crystal	system	functional	result
an isolated pair of neutral Ti and Bi atoms	lowest electronic state found	scalar-relativistic r2SCAN	E_HOMO at R = 2.2 Å -4.26 eV; E_HOMO at R = 2.4 Å -4.21 eV
an isolated pair of neutral Mn and Cs atoms	lowest electronic state found	scalar-relativistic r2SCAN	E_HOMO at R = 1.3 Å -3.83 eV; E_HOMO at R = 1.4 Å -3.31 eV; E_HOMO at R = 1.5 Å -3.65 eV; E_HOMO at R = 1.6 Å -3.43 eV; E_HOMO at R = 1.8 Å -3.00 eV; E_HOMO at R = 2 Å -3.02 eV
isolated neutral He–Cr atom pair	lowest-energy electronic solution found	scalar-relativistic r2SCAN	E_HOMO at R = 0.6 Å -5.26 eV; E_HOMO at R = 0.7 Å -4.54 eV; E_HOMO at R = 0.8 Å -4.30 eV; E_HOMO at R = 0.9 Å -4.08 eV; E_HOMO at R = 1 Å -3.90 eV; E_HOMO at R = 1.1 Å -3.77 eV
isolated neutral Nb–I atom pair	lowest-energy electronic solution found	scalar-relativistic r2SCAN	E_HOMO at R = 1.4 Å -3.84 eV; E_HOMO at R = 1.5 Å -4.48 eV; E_HOMO at R = 1.6 Å -4.28 eV; E_HOMO at R = 1.8 Å -3.34 eV; E_HOMO at R = 2 Å -3.50 eV; E_HOMO at R = 2.2 Å -3.78 eV